Calculated properties

Task: estimate the DFT-HSE06 result for tetragonal CsKMnCl4Br2 in I-4m2, #119.
Answer: calculated E_gap 1.46 eV

Task: estimate the EAM (force field) result for FeCo3Pd in P1 (P1 order).
Answer: Hill-averaged shear modulus GH 48.51 GPa, Hill Young's modulus EH 132.6 GPa, highest Γ-point phonon frequency of the simulation cell 280.1 cm^-1, ΔE relative to the Cm configuration 0.718 meV/atom, Poisson's ratio (Hill) 0.367 and isotropic aggregate VP 4.978 km/s

Q: What does HSE06+D3(BJ) give for monoclinic SbCl5 (antimony(V) chloride) in P21/c, #14?
A: The calculated E_gap is 2.96 eV.

Q: What does DFT-HSE06 give for tetragonal In8As7Sb in I-42m, #121?
A: The calculated E_gap is 0.28 eV.

Task: estimate the DFT-r2SCAN result for cubic perovskite barium metatitanate (biaxially strained by -0.8% in the (001) plane).
Answer: E(ε) − E(0) 2.018 meV/atom and mean in-plane normal stress in the tension-positive convention -2.897 GPa

Task: estimate the DFT-PBEsol result for L1₀-ordered AuAg.
Answer: ρ 14.97 g/cm^3 and mean bond length between the Ag site and its 12 nearest neighbours 2.881 Å

Q: What does HSE12 give for tetragonal Ta2Re in I4/mmm, #139 (fixed Ta2Cr cell)?
A: The elastic constant C13 is 220.4 GPa, the elastic constant C33 is 503.7 GPa, the elastic constant C44 is 179.9 GPa, the Poisson's ratio (Hill) is 0.277, the isotropic aggregate VP is 5.453 km/s and the S-wave velocity of the polycrystalline material is 3.030 km/s.

Task: estimate the PBEsol+SOC result for tetragonal HoPo (holmium polonide) in I4/mmm, #139.
Answer: density of states within about 0.4 eV of the Fermi energy 2.459 states/eV per atom, maximum local spin moment 3.196 Bohr magnetons and magnitude of the largest atomic orbital magnetic moment 4.023 Bohr magnetons

Q: What does DFT-PBEsol give for tetragonal Ta5WCo4 in P4/mmm, #123?
A: The formation enthalpy is -0.09 eV per atom.

Task: estimate the DFT-PBEsol result for trigonal FeIr2 in P-3m1, #164 (FM configuration).
Answer: maximum local spin moment 2.278 Bohr magnetons, density of states within about 0.4 eV of the Fermi energy 1.081 states/eV per atom and near-EF spin polarization -0.53 %

Q: What does SCAN+rVV10 give for monoclinic Mn2Au5 in C2/m, #12 (in the ferromagnetic phase)?
A: The magnetic moment per atom is 1.24 μ_B/atom.

Q: What does HSE06@PBE give for orthorhombic Cs3AuGe4 in Pmmn, #59 (biaxially strained by -1.2% in the (001) plane)?
A: The calculated lowest direct band-gap energy E_dir is 1.423 eV.

Q: What does DFT-r2SCAN give for cubic NbV4Co in F-43m, #216?
A: The magnetic moment per atom is 0.44 μ_B/atom.

Task: estimate the DFT-r2SCAN result for Mn2Mo3Pt2Ni3 in P4/mmm (+1% biaxial strain in the (110) plane) (remark: doubtful: the cell isn't fully relaxed).
Answer: volume 13.8 Å^3/atom

Task: estimate the DFT-r2SCAN result for triclinic Fe9Al8In4 in P1, #1.
Answer: magnetic moment per atom 0.91 μ_B/atom

Q: What does WC give for tetragonal SnSb2Se2Te2 in I-4m2, #119?
A: The calculated E_gap is 0.00 eV.

Q: What does PET-OMat-S+D3(BJ) (machine-learned potential) give for monoclinic MgPbZn2Se2S2 in Cm, #8 (remark: without LO-TO splitting)?
A: The highest-frequency Γ mode without LO–TO splitting is 331 cm^-1.

Q: What does WC give for monoclinic Sr2GeS3 in C2/c, #15?
A: The calculated E_gap is 2.23 eV.

Task: estimate the DFT-PBEsol result for monoclinic In2Al4N3Sb3 in Cm, #8.
Answer: formation enthalpy -0.35 eV per atom

Task: estimate the DFT-r2SCAN result for tetragonal Hf2Co2Ag in P4/mbm, #127.
Answer: lattice parameter along the a axis 7.164 Å, lattice constant c 3.078 Å, ρ 12.25 g/cm^3 and mean nearest-neighbour distance 2.625 Å

Task: estimate the DFT-PBEsol result for triclinic MgIn7La4Pt2Li2 in P1, #1 (biaxially strained by -0.5% in the (001) plane).
Answer: volume 23.2 Å^3/atom

Task: estimate the DFT (LDA) result for Hf2MnCo3 in R-3m (-0.5% biaxial strain in the (0001) plane).
Answer: E(ε) − E(0) 0.746 meV/atom and mean in-plane normal stress in the tension-positive convention -1.793 GPa

Q: What does TM give for orthorhombic Sc4O in Cmce, #64?
A: The density of states within about 0.2 eV of the Fermi energy is 1.621 states/eV per atom.

Task: estimate the DFT-r2SCAN result for tetragonal BaLa2MgS5 in I4/mcm, #140 (-2% strain applied along the [110] axis).
Answer: harmonic mean of the directional hole effective masses 0.759 m₀, E(ε) − E(0) 2.931 meV/atom and tension-positive uniaxial stress -1.850 GPa

Q: What does DFT-r2SCAN give for monoclinic Ni2Ti3O8 in C2/m, #12 (remark: doubtful)?
A: The electron effective mass m* is 1.17 m₀.

Task: estimate the PET-MAD-S 1.6 (machine-learned potential) result for orthorhombic SrMgZnSb2 in Cmc21, #36 (remark: without LO-TO splitting).
Answer: highest-frequency Γ mode without LO–TO splitting 252 cm^-1

Q: What does PBEsol+D3(BJ) give for Be2Si2PAs3 in C2?
A: The median ħω of optical transitions is 4.421 eV.

Task: estimate the DFT-r2SCAN result for rhombohedral Ti4VC2N3 in R3m, #160.
Answer: density of states within about 0.2 eV of the Fermi energy 0.334 states/eV per atom

Q: What does PET-MAD-S 1.6 (machine-learned potential) give for trigonal Mg6STe5 in P3m1, #156?
A: The volume is 31.7 Å^3/atom.

Q: What does DFT-PBEsol give for rhombohedral Mo2Co3Ag2 in R3m, #160 (fixed Ti2Co3Ag2 cell)?
A: The density of states within about 0.2 eV of the Fermi energy is 1.172 states/eV per atom, the near-EF spin polarization is -28.79 % and the maximum local spin moment is 1.752 Bohr magnetons.

Task: estimate the DFT (LDA) result for tetragonal Nb2Co3NiSi4 in P-4m2, #115.
Answer: lowest zone-center optical phonon frequency (negative if imaginary) 108.2 cm^-1

Q: What does DFT-HSE06 give for orthorhombic Ti3Pd3GeSi2 in Imm2, #44?
A: The calculated E_gap is 1.08 eV.